First-principles data

Formula, Method, Remark, Result
Ac(100)/Ba₃P₂O₈(0001) interface, r²SCAN+rVV10 with HSE06 band edges, this method failed a lab check: a barrier's change between two metals on one substrate, φBn 1.77 eV; φBp 5.29 eV
Im-3m Nb(110) on C2/c SnNb2O6(001), r²SCAN+rVV10 with HSE06 band edges, this method failed a lab check: a barrier's change between two metals on one substrate, φBn 0.414 eV; φBp 2.07 eV
1L WSSe (Se side down)/Ti(101̄1), r²SCAN+rVV10 with HSE06 band edges, "this method failed a lab check: a barrier's change between two contacts, against spectra", φBn 0.849 eV; φBp 1.08 eV
Mo(110) on a ZnGa₂O₄(001) substrate, r²SCAN+rVV10 with HSE06 band edges, -, φBn 0.572 eV
amorphous Al₀.₉Ca₀.₁O₁.₄₅/GaN, r²SCAN with hybrid band edges, a learned potential made the glass; this method failed a lab check: barrier for electrons, ΔEc (Al₀.₉Ca₀.₁O₁.₄₅ minus GaN) 2.23 eV
C2/m TaTe2(20-1) on Fm-3m K2Se(111), r²SCAN+rVV10 with HSE06 band edges, this method failed a lab check: a barrier's change between two metals on one substrate, φBn 2.51 eV; φBp 0.455 eV
"Au(100)/MgSiAs₂(100) interface, lattice match 4", r²SCAN+rVV10 with HSE06 band edges, this method failed a lab check: a barrier's change between two metals on one substrate, φBn 0.877 eV; φBp 0.880 eV
"Os(0001)/CdO(100) interface, lattice match 2", r²SCAN+rVV10 with HSE06 band edges, this method failed a lab check: a barrier's change between two metals on one substrate, φBn -0.986 eV; φBp 1.86 eV
FePt(101)/WS₂(0001) interface, r²SCAN+rVV10 with HSE06 band edges, this method failed a lab check: a barrier's change between two metals on one substrate, φBn 0.584 eV; φBp 0.920 eV
HfGe₂/AlAs(001) interface, r²SCAN with HSE06 band edges, this method failed a lab check: a barrier's change between two contacts on one III–V crystal; this method failed a lab check: a barrier's change between two nitrides or other such compounds on Si or Ge, φBn 0.941 eV; φBp 1.05 eV
ZrRu(111)/KErS₂(0001) interface, r²SCAN+rVV10 with HSE06 band edges, this method failed a lab check: a barrier's change between two metals on one substrate; 4f levels left out, φBn 2.89 eV; φBp 0.312 eV
Ga/Ga₂AsP(001) interface, r²SCAN with HSE06 band edges, this method failed a lab check: a barrier's change between two contacts on one III–V crystal; this method failed a lab check: a barrier's change between two nitrides or other such compounds on Si or Ge, φBn 1.22 eV; φBp 0.586 eV
Ca/ZnTe(001) interface, r²SCAN with HSE06 band edges, this method failed a lab check: a barrier's change between two contacts on one III–V crystal; this method failed a lab check: a barrier's change between two nitrides or other such compounds on Si or Ge, φBn 0.444 eV; φBp 1.52 eV
"Im-3m Ta(110) on Pna21 ZnSiN2(010), fit 2", r²SCAN+rVV10 with HSE06 band edges, this method failed a lab check: a barrier's change between two metals on one substrate, φBn 1.85 eV; φBp 3.03 eV
WC(101̄0)/AlSb(110) interface, r²SCAN+rVV10 with HSE06 band edges, this method failed a lab check: a barrier's change between two metals on one substrate, φBn 0.649 eV; φBp 0.905 eV
Sn(100) on a Nb₂O₅(111) substrate, r²SCAN+rVV10 with HSE06 band edges, -, φBn 0.622 eV